Relaxed structures from a DFT study of C on O's site in SnO2 (P42/mnm)

They can include metastable forms and reference structures, such as a clean host or a free molecule. Learned potentials proposed many of the starting structures, and made any amorphous part.

A periodic cell (CO79Sn40, charge +5, net moment 1 μB), relaxed in HSE06:
120
Lattice="9.5191 -4.7596 -6.4013 -4.7596 -9.5191 6.4013 -9.5191 4.7596 -6.4013" pbc="T T T"
O 0.889 -0.954 -11.2
O 1.503 -3.333 -9.568
O -1.507 -1.427 -9.62
Sn -0.007 -0.025 -9.603
O -3.366 1.481 -9.643
O -0.888 -3.761 -8.084
Sn 2.475 -2.311 -8.092
O -3.787 -5.706 -7.971
O 3.865 -3.837 -7.95
Sn -2.387 -2.345 -8.009
O 0.904 -1.005 -7.965
O -3.846 -0.937 -7.957
O -5.707 0.885 -8.044
Sn -0.274 -4.79 -6.553
Sn 5.046 -4.715 -6.496
O -3.3 -8.107 -6.404
O -1.461 -6.32 -6.381
Sn -4.735 -4.752 -6.398
O -3.201 -3.364 -6.398
O 6.268 -3.21 -6.39
O -1.433 -1.491 -6.392
O -6.21 -1.436 -6.408
Sn -4.779 0.04 -6.39
O -8.071 1.423 -6.401
O -3.328 1.484 -6.406
O 3.057 -5.797 -6.165
O 1.638 -3.894 -6.113
C 2.525 -4.72 -5.527
O 3.508 -3.989 -4.942
O -5.663 -8.576 -4.79
O -0.915 -8.586 -4.805
Sn -2.442 -7.192 -4.781
Sn 7.159 -7.172 -4.804
Sn -7.067 -7.086 -4.784
O -3.843 -5.7 -4.789
O 5.613 -5.661 -4.821
O -0.797 -3.943 -4.83
O -5.638 -3.806 -4.797
Sn -7.096 -2.374 -4.817
Sn -2.41 -2.342 -4.805
O -8.569 -0.946 -4.798
O -3.869 -0.917 -4.801
O 0.826 -0.919 -4.818
O -5.709 0.931 -4.804
Sn -7.178 2.366 -4.822
Sn 2.513 -7.407 -4.708
Sn 2.329 -2.149 -4.697
O -1.431 -10.971 -3.266
O -8.067 -3.319 -3.254
Sn 4.86 -9.578 -3.173
Sn -0.01 -9.511 -3.207
O -3.285 -8.102 -3.168
O 1.406 -7.998 -3.18
O 6.219 -8.041 -3.2
O -6.227 -6.181 -3.167
O -1.384 -6.242 -3.233
O 3.28 -6.22 -3.249
Sn -9.491 -4.775 -3.198
Sn -4.753 -4.739 -3.198
O -3.238 -3.344 -3.218
O 1.441 -3.306 -3.232
O -10.967 -1.49 -3.189
O -1.44 -1.515 -3.206
O -6.257 -1.434 -3.16
Sn -9.5 -0.031 -3.244
Sn -4.787 0.035 -3.229
Sn -0.067 0.023 -3.181
O -3.314 1.487 -3.19
Sn 4.82 -4.821 -3.141
Sn -0.108 -4.66 -3.072
Sn -7.228 -2.438 -1.673
O -3.868 -0.976 -1.664
Sn 2.423 -11.826 -1.626
O 0.902 -10.441 -1.606
O -0.939 -8.651 -1.588
O -5.714 -8.62 -1.628
O 3.875 -8.585 -1.623
Sn -2.356 -7.164 -1.597
Sn -7.155 -7.135 -1.598
Sn 2.403 -7.127 -1.574
O -3.795 -5.675 -1.638
O 0.934 -5.651 -1.631
O -8.556 -5.625 -1.573
O -10.397 -3.835 -1.598
Sn -11.923 -2.467 -1.622
Sn -2.392 -2.395 -1.595
Sn 2.349 -2.406 -1.57
O -8.65 -0.946 -1.582
O 0.889 -0.946 -1.611
O -5.669 -3.765 -1.546
O -0.947 -3.818 -1.506
O -1.518 -11.067 0.025
O 3.314 -10.93 -0.005
Sn -4.805 -9.47 -0.018
Sn 0.034 -9.512 0.003
O -3.313 -8.067 -0.01
O 1.469 -8.047 -0.002
O -1.428 -6.26 -0.003
O -10.982 -6.245 -0.002
O -6.189 -6.235 -0.01
Sn -9.553 -4.78 0.01
Sn -4.687 -4.842 -0.023
Sn 0.017 -4.81 0.031
O -3.323 -3.288 0.006
O -1.548 -1.4 0.003
Sn -0.02 -0.01 0.002
O -8.047 -3.148 0.067
O 0.907 -10.471 1.593
O -0.962 -8.688 1.598
O -5.722 -8.606 1.602
Sn -2.361 -7.177 1.598
Sn -7.142 -7.126 1.595
O -3.779 -5.706 1.601
O -8.532 -5.592 1.593
O -5.551 -3.895 1.587
O -0.896 -3.846 1.599
O -3.31 -8.11 3.183
O -6.189 -6.19 3.178
O -1.416 -11.01 3.259
O -5.711 -8.588 4.814

A periodic cell (CO79Sn40, charge +3, net moment 1 μB), relaxed in HSE06:
120
Lattice="9.5191 -4.7596 -6.4013 -4.7596 -9.5191 6.4013 -9.5191 4.7596 -6.4013" pbc="T T T"
O 0.895 -0.949 -11.208
O 1.509 -3.319 -9.579
O -1.478 -1.458 -9.613
Sn -0.015 -0.038 -9.601
O -3.362 1.477 -9.643
Sn 2.508 -2.302 -8.119
O -3.825 -5.686 -8.003
O -0.882 -3.779 -8.039
O 3.958 -3.729 -8.029
Sn -2.377 -2.363 -8
O 0.921 -1.013 -7.963
O -5.668 0.904 -8.028
O -3.788 -0.907 -7.949
O 3.266 -5.776 -6.537
Sn -0.247 -4.817 -6.482
Sn 5.053 -4.719 -6.525
O -3.324 -8.098 -6.406
O -1.513 -6.305 -6.381
Sn -4.736 -4.761 -6.39
O -3.249 -3.341 -6.406
O 6.267 -3.206 -6.391
O -1.441 -1.476 -6.401
O -6.19 -1.446 -6.36
Sn -4.761 0.031 -6.393
O -8.063 1.44 -6.41
O -3.312 1.486 -6.401
O 1.672 -4.08 -6.023
C 2.576 -5.036 -5.54
O 3.555 -4.199 -4.937
O -5.682 -8.597 -4.795
O -0.911 -8.563 -4.804
O 3.844 -8.513 -4.808
Sn -2.463 -7.206 -4.772
Sn 7.155 -7.162 -4.811
Sn -7.076 -7.091 -4.782
O -3.861 -5.707 -4.779
O 5.687 -5.656 -4.831
O -5.657 -3.823 -4.784
O -0.884 -3.848 -4.839
Sn -7.108 -2.372 -4.782
Sn -2.393 -2.362 -4.806
O 0.86 -0.968 -4.826
O -8.583 -0.932 -4.792
O -3.839 -0.91 -4.808
O -5.683 0.95 -4.813
Sn -7.16 2.379 -4.84
Sn 2.375 -7.133 -4.665
Sn 2.319 -2.305 -4.72
O -1.443 -10.924 -3.29
Sn 0.003 -9.483 -3.202
Sn 4.778 -9.491 -3.191
O -3.324 -8.119 -3.161
O 6.213 -8.028 -3.199
O -1.489 -6.272 -3.198
O -6.23 -6.192 -3.166
Sn -9.513 -4.761 -3.202
Sn -0.04 -4.795 -3.158
Sn -4.76 -4.738 -3.182
O -8.069 -3.305 -3.218
O -3.272 -3.327 -3.213
O 1.482 -3.339 -3.202
O -10.997 -1.462 -3.197
O -1.437 -1.498 -3.21
O -6.243 -1.413 -3.167
Sn -9.509 -0.017 -3.228
Sn -4.755 0.036 -3.243
Sn -0.046 0.002 -3.196
O -3.28 1.492 -3.208
O 1.407 -7.987 -3.138
O 3.4 -6.276 -3.085
Sn 4.833 -4.841 -3.145
O -3.789 -0.944 -1.692
Sn 2.423 -11.827 -1.629
O 0.893 -10.438 -1.596
O -0.972 -8.66 -1.57
O -5.709 -8.623 -1.618
O 3.841 -8.609 -1.578
Sn -2.409 -7.154 -1.579
Sn -7.159 -7.137 -1.597
O -3.852 -5.663 -1.592
O 0.942 -5.698 -1.562
O -8.574 -5.632 -1.585
O -0.915 -3.869 -1.585
O -10.434 -3.834 -1.605
O -5.685 -3.751 -1.565
Sn -11.948 -2.435 -1.626
Sn -7.204 -2.381 -1.637
Sn -2.352 -2.426 -1.616
Sn 2.382 -2.395 -1.583
O -8.685 -0.956 -1.598
O 0.913 -0.936 -1.619
Sn 2.407 -7.139 -1.518
O -1.519 -11.127 0.04
O 3.316 -10.947 0
Sn -4.794 -9.498 -0.01
Sn 0.011 -9.509 0.016
O -3.33 -8.068 0.01
O 1.465 -8.065 0.041
O -10.971 -6.213 -0.012
O -6.216 -6.205 -0.008
O -1.464 -6.237 0.008
Sn 0.009 -4.795 0.014
Sn -9.522 -4.736 0.007
Sn -4.77 -4.749 0.006
O -3.316 -3.28 -0.004
O -1.498 -1.441 -0.015
Sn -0.02 -0.015 -0.008
O -8.058 -3.14 0.058
O 0.905 -10.463 1.596
O -0.97 -8.652 1.599
O -5.698 -8.6 1.599
Sn -7.135 -7.111 1.592
Sn -2.398 -7.135 1.601
O -3.847 -5.651 1.604
O -8.557 -5.605 1.597
O -0.902 -3.838 1.598
O -1.407 -11.037 3.202
O -3.32 -8.096 3.174
O -6.209 -6.163 3.177
O -5.701 -8.586 4.801

A periodic cell (CO79Sn40, charge +4), relaxed in HSE06:
120
Lattice="9.5191 -4.7596 -6.4013 -4.7596 -9.5191 6.4013 -9.5191 4.7596 -6.4013" pbc="T T T"
O 1.459 -3.17 -9.659
O -1.387 -1.468 -9.648
O -3.263 1.421 -9.619
O 0.944 -0.86 -8.054
O -3.842 -5.732 -7.966
O -0.916 -3.858 -7.996
O 3.851 -3.821 -8.025
Sn -2.348 -2.381 -8
Sn 2.4 -2.344 -8.014
O -3.787 -0.913 -8.027
O -5.671 0.924 -7.99
O -3.325 -8.349 -6.466
O -1.455 -6.311 -6.357
O 3.283 -6.214 -6.411
Sn 4.755 -4.768 -6.409
Sn -4.805 -4.711 -6.416
Sn 0.046 -4.729 -6.399
O 6.282 -3.367 -6.403
O -3.305 -3.305 -6.413
O 1.468 -3.26 -6.417
O -6.176 -1.481 -6.403
O -1.415 -1.493 -6.402
Sn -4.709 -0.05 -6.422
Sn 0.026 -0.034 -6.382
O -3.346 1.509 -6.392
O -8.069 1.583 -6.354
C -2.738 -8.926 -5.482
O -3.394 -9.958 -5.046
O -5.645 -8.66 -4.839
O 3.82 -8.597 -4.787
Sn 7.061 -7.202 -4.777
Sn -7.163 -7.128 -4.811
Sn 2.402 -7.124 -4.798
O 0.923 -5.683 -4.802
O 5.662 -5.709 -4.801
O -3.895 -5.649 -4.809
O -5.733 -3.855 -4.8
O -0.962 -3.925 -4.794
O 3.862 -3.829 -4.811
Sn -7.142 -2.352 -4.802
Sn -2.37 -2.403 -4.807
Sn 2.432 -2.368 -4.815
O -3.786 -0.925 -4.804
O 0.959 -0.934 -4.81
O -8.546 -0.844 -4.804
O -5.612 0.857 -4.807
Sn -6.951 2.291 -4.817
Sn -2.363 -6.834 -4.643
O -1.428 -10.897 -3.252
Sn 4.744 -9.535 -3.192
O 6.218 -8.087 -3.16
O -3.343 -7.965 -3.168
O 1.378 -8.023 -3.215
O -6.182 -6.289 -3.214
O 3.291 -6.217 -3.192
Sn 4.76 -4.76 -3.205
Sn -9.534 -4.722 -3.244
Sn -4.841 -4.74 -3.178
Sn 0.078 -4.715 -3.183
O -8.09 -3.263 -3.205
O -3.338 -3.342 -3.23
O 1.492 -3.27 -3.216
O -6.201 -1.46 -3.2
O -1.452 -1.506 -3.195
O -10.935 -1.419 -3.243
Sn -4.712 -0.044 -3.189
Sn 0.033 -0.044 -3.238
Sn -9.485 0.059 -3.218
O -3.349 1.516 -3.211
Sn 0.138 -9.606 -3.053
Sn -4.85 -9.402 -3.12
O -1.331 -6.255 -3.102
O -8.544 -5.688 -1.717
Sn -11.805 -2.295 -1.676
Sn 2.382 -11.902 -1.598
O -0.927 -8.621 -1.616
O 3.794 -8.618 -1.62
Sn -7.145 -7.162 -1.608
Sn 2.375 -7.11 -1.59
O -3.856 -5.671 -1.599
O 0.977 -5.61 -1.569
O -5.748 -3.851 -1.58
O -10.435 -3.837 -1.575
O -0.911 -3.845 -1.602
Sn -2.436 -2.474 -1.634
Sn 2.393 -2.37 -1.61
Sn -7.152 -2.35 -1.612
O -8.602 -0.892 -1.61
O -3.815 -0.94 -1.59
O 0.868 -0.949 -1.593
O 0.962 -10.459 -1.49
O -5.71 -8.59 -1.523
Sn -2.393 -7.136 -1.532
Sn -9.357 -4.844 -0.144
Sn -0.316 -0.092 -0.144
O 3.346 -11.028 0.004
O -1.448 -10.948 -0.019
Sn -0.016 -9.47 0.038
O -3.309 -8.068 0.025
O 1.435 -8.021 -0.002
O -10.899 -6.173 -0.008
O -6.296 -6.184 0.012
O -1.447 -6.214 0.019
Sn -4.796 -4.772 0.009
Sn 0.001 -4.73 0.013
O -8.135 -3.262 0.022
O -3.339 -3.342 -0.002
O -1.518 -1.59 0.009
O 0.915 -10.43 1.593
O -5.665 -8.616 1.602
O -0.948 -8.57 1.603
Sn -7.12 -7.177 1.602
Sn -2.403 -7.118 1.605
O -3.872 -5.694 1.615
O -8.689 -5.565 1.605
O -0.931 -3.821 1.602
O -1.455 -10.946 3.209
O -3.271 -8.06 3.236
O -6.279 -6.187 3.191
O -5.719 -8.595 4.702

A periodic cell (CO79Sn40, charge +3, net moment 1 μB), relaxed in HSE06:
120
Lattice="9.5191 -4.7596 -6.4013 -4.7596 -9.5191 6.4013 -9.5191 4.7596 -6.4013" pbc="T T T"
O 0.926 -0.927 -11.198
O 1.453 -3.358 -9.639
O -1.448 -1.469 -9.597
O -3.304 1.472 -9.583
O 3.801 -3.9 -8.053
O -3.811 -5.671 -8.018
Sn 2.361 -2.41 -8.014
Sn -2.393 -2.344 -7.986
O -3.866 -0.922 -7.98
O 0.926 -0.937 -8.008
O -0.944 -3.825 -7.936
O -5.718 0.859 -7.942
Sn -4.751 -9.519 -6.393
O -3.318 -8.033 -6.389
O -1.446 -6.23 -6.4
O 3.284 -6.232 -6.444
Sn -4.713 -4.751 -6.43
Sn 0.017 -4.794 -6.383
Sn 4.74 -4.751 -6.412
O -3.295 -3.281 -6.387
O 1.458 -3.341 -6.417
O 6.215 -3.287 -6.412
O -1.438 -1.452 -6.406
Sn 0.013 -0.007 -6.399
Sn -4.66 0.06 -6.365
O -8.066 1.402 -6.357
O -3.235 1.492 -6.399
O -6.035 -1.625 -5.978
O -5.686 -8.598 -4.797
O -0.946 -8.62 -4.797
O 3.863 -8.566 -4.797
Sn -7.142 -7.148 -4.797
Sn -2.382 -7.14 -4.797
Sn 2.393 -7.147 -4.797
Sn 7.114 -7.094 -4.797
O 0.944 -5.701 -4.797
O 5.649 -5.671 -4.797
O -3.868 -5.622 -4.797
O -0.896 -3.856 -4.797
O 3.814 -3.859 -4.797
O -5.619 -3.552 -4.797
Sn -2.323 -2.379 -4.797
Sn 2.336 -2.432 -4.797
Sn -8.525 -2.252 -4.798
C -6.098 -2.287 -4.797
O 0.929 -0.939 -4.797
O -3.698 -0.844 -4.797
O -5.64 0.948 -4.797
Sn -7.126 2.389 -4.797
O -6.035 -1.625 -3.615
O -1.466 -11.008 -3.189
Sn -4.751 -9.519 -3.201
Sn -0.011 -9.54 -3.214
Sn 4.773 -9.487 -3.198
O 1.445 -8.077 -3.209
O 6.245 -8.056 -3.192
O -3.318 -8.033 -3.205
O -1.446 -6.23 -3.194
O 3.284 -6.232 -3.151
O -6.225 -6.145 -3.225
Sn -4.713 -4.751 -3.164
Sn 0.017 -4.794 -3.211
Sn 4.74 -4.751 -3.182
O -3.295 -3.281 -3.207
O 1.458 -3.341 -3.177
O -10.937 -1.469 -3.21
O -1.437 -1.452 -3.188
Sn 0.013 -0.007 -3.195
Sn -4.661 0.06 -3.229
O -3.235 1.492 -3.195
Sn -9.542 -4.882 -3.143
O -8.151 -3.35 -3.122
Sn -9.62 0.106 -3.123
O -0.945 -3.826 -1.658
O -8.56 -0.917 -1.658
Sn 2.429 -11.881 -1.589
O 0.927 -10.475 -1.63
O -5.647 -8.58 -1.601
O -0.948 -8.648 -1.606
O 3.852 -8.555 -1.571
Sn -2.371 -7.165 -1.603
Sn 2.336 -7.207 -1.605
Sn -7.09 -7.121 -1.603
O -8.592 -5.715 -1.563
O -3.811 -5.671 -1.576
O -10.467 -3.888 -1.588
O -5.667 -3.796 -1.622
Sn -11.89 -2.405 -1.589
Sn -7.183 -2.447 -1.588
Sn 2.361 -2.41 -1.58
Sn -2.393 -2.344 -1.608
O -3.865 -0.922 -1.614
O 0.927 -0.937 -1.586
O 0.959 -5.677 -1.535
O 1.368 -8.11 -0.071
Sn -0.1 -4.653 -0.07
O -1.489 -11.017 0.012
O 3.294 -10.905 0.032
Sn -0.023 -9.642 -0.049
O -3.255 -8.086 0.013
O -10.986 -6.248 -0.004
O -6.186 -6.177 -0.006
O -1.418 -6.229 0.017
Sn -9.531 -4.781 0.021
Sn -4.746 -4.728 0.005
O -8.075 -3.317 0.016
O -3.274 -3.297 0
O -1.447 -1.469 0.003
O 0.884 -10.462 1.604
O -5.625 -8.566 1.604
O -0.721 -8.422 1.604
Sn -7.082 -7.102 1.604
Sn -2.444 -7.118 1.604
O -8.595 -5.694 1.604
O -3.828 -5.65 1.604
O -0.918 -3.858 1.604
O -1.489 -11.017 3.197
O -3.255 -8.086 3.195
O -6.186 -6.177 3.214
O -5.647 -8.58 4.81

A periodic cell (CO79Sn40), relaxed in HSE06:
120
Lattice="9.5191 -4.7596 -6.4013 -4.7596 -9.5191 6.4013 -9.5191 4.7596 -6.4013" pbc="T T T"
O 0.895 -0.969 -11.182
O 1.48 -3.306 -9.599
O -1.467 -1.462 -9.604
O -3.314 1.463 -9.598
O -3.847 -5.667 -7.994
O -0.908 -3.822 -8.01
O 3.845 -3.834 -8.002
Sn -2.375 -2.376 -8.002
Sn 2.392 -2.373 -8.003
O -3.838 -0.922 -8.003
O 0.923 -0.929 -8.001
O -5.678 0.926 -7.997
C -3.329 -8.092 -6.402
O -1.408 -6.167 -6.402
O 3.304 -6.214 -6.402
Sn 4.76 -4.761 -6.402
Sn -4.772 -4.732 -6.402
Sn 0.022 -4.739 -6.402
O -3.303 -3.291 -6.402
O 1.475 -3.294 -6.402
O 6.216 -3.304 -6.402
O -6.216 -1.457 -6.402
O -1.457 -1.458 -6.402
Sn -4.757 -0.004 -6.402
Sn 0.003 -0.008 -6.402
O -8.057 1.459 -6.402
O -3.302 1.455 -6.402
O -5.726 -8.63 -4.78
O -0.898 -8.602 -4.809
O 3.833 -8.598 -4.8
Sn 7.115 -7.161 -4.787
Sn -7.142 -7.147 -4.8
Sn -2.335 -7.098 -4.766
Sn 2.383 -7.132 -4.8
O -3.847 -5.667 -4.811
O 0.937 -5.67 -4.794
O 5.675 -5.688 -4.8
O -5.698 -3.836 -4.8
O -0.908 -3.822 -4.795
O 3.845 -3.834 -4.803
Sn -7.145 -2.371 -4.802
Sn -2.375 -2.376 -4.802
Sn 2.392 -2.373 -4.801
O -8.595 -0.912 -4.805
O -3.838 -0.922 -4.802
O 0.923 -0.929 -4.804
O -5.679 0.926 -4.807
Sn -7.135 2.38 -4.801
O -1.449 -10.973 -3.203
Sn -4.753 -9.518 -3.199
Sn 0.011 -9.522 -3.2
Sn 4.747 -9.524 -3.201
O -3.294 -8.058 -3.169
O 1.459 -8.056 -3.202
O 6.207 -8.071 -3.189
O -6.217 -6.226 -3.201
O -1.444 -6.202 -3.181
O 3.304 -6.214 -3.198
Sn -9.509 -4.762 -3.203
Sn -4.772 -4.764 -3.202
Sn 4.759 -4.758 -3.2
Sn 0.016 -4.742 -3.201
O -8.061 -3.296 -3.201
O -3.313 -3.312 -3.214
O 1.48 -3.306 -3.206
O -6.215 -1.455 -3.205
O -1.467 -1.463 -3.201
O -10.963 -1.443 -3.222
Sn -9.503 0.017 -3.202
Sn -4.76 0.002 -3.204
O -3.314 1.464 -3.206
Sn 2.377 -11.907 -1.603
O 0.933 -10.438 -1.597
O -5.684 -8.608 -1.598
O -0.911 -8.594 -1.602
O 3.821 -8.595 -1.603
Sn -7.135 -7.152 -1.601
Sn -2.384 -7.144 -1.591
Sn 2.375 -7.131 -1.601
O -8.584 -5.688 -1.603
O -3.839 -5.678 -1.602
O 0.924 -5.672 -1.598
O -10.418 -3.842 -1.594
O -5.686 -3.838 -1.603
O -0.923 -3.834 -1.602
Sn -7.136 -2.373 -1.603
Sn -2.405 -2.401 -1.616
Sn 2.384 -2.38 -1.602
Sn -11.855 -2.338 -1.637
O 0.895 -0.969 -1.622
O -8.582 -0.91 -1.609
O -3.844 -0.929 -1.604
O -1.448 -10.971 -0.001
O 3.331 -11.005 -0.001
Sn 0.006 -9.513 -0.001
O -3.303 -8.068 -0.001
O 1.457 -8.054 -0.001
O -10.995 -6.184 -0.001
O -6.217 -6.225 -0.001
O -1.459 -6.216 -0.001
Sn -9.485 -4.767 -0.001
Sn -4.768 -4.765 -0.001
Sn -0.003 -4.753 -0.001
O -8.048 -3.298 -0.001
O -3.315 -3.313 -0.001
O -1.5 -1.497 -0.001
Sn -0.082 -0.085 -0.001
O 0.933 -10.438 1.596
O -5.684 -8.608 1.596
O -0.911 -8.594 1.6
Sn -7.135 -7.152 1.599
Sn -2.384 -7.144 1.589
O -8.584 -5.688 1.601
O -3.839 -5.678 1.6
O -0.923 -3.834 1.6
O -1.449 -10.973 3.201
Sn -4.753 -9.518 3.197
O -3.294 -8.058 3.167
O -6.217 -6.227 3.2
O -5.726 -8.631 4.778
